Simulation summary

| Formula | Symmetry | Theory | Result |
|---|---|---|---|
| CaRhSe3 | Cmcm | r²SCAN | formation energy -1.03 eV/atom |
| CrIr4 | I4/m | MS0 | density of states within about 0.2 eV of the Fermi level 0.892 states/eV per atom |